Calculated properties

ωB97M-V/C-PCM//B3LYP-D4 gives SiF3(CH2SiH3) + S(O)2(OH)(OOH) → SiF3(OCH2SiH3) + H2SO4 (in water) (undissociated molecules at 1 mol/L in pure water, no explicit solvent) (remark: checked against only a few measurements) a reaction free energy at 25 °C of -314.4 kJ mol⁻¹. PW6B95-D3(BJ)//ωB97X-D3(BJ) predicts that the gas-phase protolysis Rh(MeCp)(chd) + HCOOH → Rh(HCOO)(chd) + MeCpH (MeCpH: 1-methylcyclopentadiene, chd: 1,3-cyclohexadiene) (remark: the same calculation in ωB97M-V missed its lab check on activation energies) has an enthalpy of activation at 298 K (singlet pathway, from separated reactants) of 114.9 kJ mol⁻¹. DD-r2SCAN gives a pair made of arsenic at a substitutional site and the chlorine interstitial in diamond cubic Si (space group Fd-3m) (net spin 1 μB at charge +1 and 0 μB at charge 0, in a metastable form at charge +1) (remark: it has rearranged away from the named sites; one charge is never the lowest (negative U)) a (0/+1) CTL above the VBM of 0.18 eV and a (0/+1) CTL below the CBM of 0.97 eV. r2SCAN meta-GGA gives B1-phase AlN with Mg occupying 25% and V occupying 12.5% of cation sites (stress-free, one quasi-random Al30Mg12V6N48 cell) (remark: the same calculation in r2SCAN+rVV10 missed its lab check) an energy referenced to the wurtzite polymorph of 162.7 meV per formula unit. rev-vdW-DF2 predicts that SiHI2* → SiHI* + I* on Ru/Si-terminated RuSi(110) (CsCl-type) with 14.4 Si per nm² already adsorbed (0.97 nm² cell) (remark: this method missed its lab check on clean surfaces' barriers) has an E_TS − E_IS, with the adsorbed reactant as initial state of 0.29 eV and a change in apparent activation energy relative to the clean surface, both measured from the gas phase of 1.20 eV. r2SCAN-D4/SMD//B3LYP-D4 predicts that HF2⁻ attack on a Hf(OH)3-OHf(OH)3 cluster representing HfO2 with Hf–O bond rupture in aqueous medium (6 further explicit waters, etchant at 1 mol/L, a path on which the metal first binds the new group) (remark: this method missed its lab check; includes the metal's uptake of water; the metal may hold too few waters; forms with a further bridge, which can be much lower, were left out) has a Gibbs free energy of the product complex relative to the separated reactants at 25 °C of -165.2 kJ mol⁻¹. transition-state theory on rev-vdW-DF2//r2SCAN+rVV10 predicts that the reaction PH3(g) → PH2* + H* (dissociative adsorption) at neighbouring atoms of two dimers in one row (bare Ge and bare Ge) on clean Si(001)-2x1 (2.36 nm² cell) (remark: r2SCAN+rVV10 missed its lab check on barriers; a state with two lone dangling bonds may have a lower, spin-polarized form; the adsorbed state is at another site) has a log10 k_ads→TS (k in s⁻¹) at 400 °C of 6.6, a log10 k_ads→TS (k in s⁻¹) at 600 °C of 8.0, a log10 k_ads→TS (k in s⁻¹) at 800 °C of 8.8 and a log10 k_ads→TS (k in s⁻¹) at 1000 °C of 9.4. optB88-vdW//rev-vdW-DF2 predicts that the elementary step Al(CH3)2Cl* → Al(CH3)Cl* + CH3* on Al3Sc(111) (Al/Sc termination) precovered with 7.7 Br per nm² (1.16 nm² cell) (remark: the same calculation in rev-vdW-DF2 missed its lab check on clean surfaces' barriers; it binds differently on the clean surface) has a change in apparent activation energy relative to the clean surface, both measured from the gas phase of 2.31 eV. PBEsol on HSE06 geometries gives Ag on Hf's site in monoclinic HfO2 (space group P21/c) (charge -2, spin 1/2, about C1 symmetry, nucleus: O with 3 Hf at 2.13 to 2.19 Å and 1 Ag at 2.23 Å, 2.23 Å from the atom with the most spin) a ¹⁷O isotropic hyperfine coupling constant of -42.6 MHz, a ¹⁷O anisotropic HFCC A_aniso (A∥ = A_iso + 2A_aniso) of -19.3 MHz, a ¹⁷O nuclear quadrupole coupling e²Qq/h of -1.75 MHz and a net spin within the atom's Voronoi cell of 0.121 electrons. optB88-vdW//rev-vdW-DF2 predicts that HI adsorbed on Si-terminated Mo3Si(110) precovered with 5.9 I per nm² (1.35 nm² cell) (remark: the same calculation in rev-vdW-DF2 missed its lab check on clean surfaces) has an E_ad (negative = bound) of -0.27 eV. PBEsol ΔSCF on r2SCAN+rVV10 geometries gives a surface Y atom (bonded to 5 O, and to Cl of the adsorbate; 1.3 Å below the adsorbate-free surface's top heavy atom; one of 2 alike) beside intact adsorbed MoO2Cl2 on bare (111) surface of cubic bixbyite Y2O3 (coverage 0.52 per nm²) (remark: its lab check passed, but had no case like this; partly dissociated, with a bond stretched by over 18%; at best metastable, as a reacted form is lower; less sure for a transition metal in a compound) an Y 3d5/2 chemical shift referenced to the substrate's own Y 3d5/2 line of 0.21 eV. HSE06 hybrid DFT predicts that oxygen interstitial near the heterointerface of an amorphous Al2O3 film on amorphous In3GaZn2O8 (2.9 Å into the amorphous Al2O3 from interface 2, bonded to 2 Al + 1 In at charge +2, bonded to 2 Al + 1 Zn at charge -2) (remark: one site in one model; the defect moves or rebonds away from this site; this method missed its lab check; includes rebonding) has an E − E_V of amorphous In3GaZn2O8 for the vertical +1 → 0 transition of 2.84 eV, a Franck-Condon shift in the final state of the +1 → 0 charge transition of 1.93 eV and a configuration coordinate displacement ΔQ for the +1/0 transition of 6.6 amu^½ Å. r2SCAN (VASP) gives interstitial Na at the coherent twin boundary on (111) in BP (space group F-43m) (a rotation twin, charge +1, relative to its lowest site in the bulk on the polar fault's lower-energy side) (remark: not checked against measurements; uncertain by about 0.005 eV from the potential step across the fault) a site energy E_site for a position adjacent to 4 B and offset 4.9 Å from the middle of the fault toward the cation-polar face of 0.047 eV and a site energy E_site for a position adjacent to 4 P and 6 B, offset 7.5 Å from the middle of the fault toward the anion-polar face of 0.917 eV. r2SCAN meta-GGA predicts that an O atom (bonded to 3 In; 3.75 Å from the defect) at an O vacancy (charge 0; the missing O was bonded to 4 In; nearest metals In at 1.8 Å, In at 2.1 Å, In at 2.4 Å, In at 2.6 Å and In at 3.8 Å) in amorphous InGaZnO_x (In/Ga/Zn molar ratio 3/1/1) (remark: such values missed their lab check; a learned potential made the glass) has an electric quadrupole coupling constant C_Q of the O-17 nucleus of 5.31 MHz and an asymmetry parameter η of the electric field gradient tensor of 0.55. r2SCAN meta-GGA predicts that InAs (F-43m) with P on 3.12% of the As sites (5.6×10²⁰ cm⁻³) (periodic array of neutral dopants, at the undoped r2SCAN+rVV10 lattice, no spin-orbit coupling) (remark: not checked against measurements) has a conduction band velocity normalized to the undoped band's at the level one electron per dopant would reach (corrected for the dopant array's band folding) of 0.99, a Bloch character of the unfolded conduction band at the filling level for one electron per dopant atom of 100 %, a site-projected CB weight on P (at the filling level for 1 electron/dopant) of 1.3 % and a projected weight of the undoped conduction band on the atom to be replaced, at the level one electron per dopant would reach of 1.1 %. r2SCAN+rVV10 gives initially bare GaN(10-10), after adsorbing 6.1 HBr per nm² (0.99 nm² cell) a mean Bader charge before modification of surface Ga bonded to 1 Br of the added atoms of 1.55 e, an average Bader charge on surface Ga atoms with 1 added Br, after surface modification of 1.61 e, a mean interatomic distance, prior to modification, along the Ga–N back bonds that stay intact, for surface Ga binding 1 added Br of 1.867 Å and a mean d(Ga–N) of intact back bonds, post-modification, surface Ga with 1 added Br of 1.947 Å.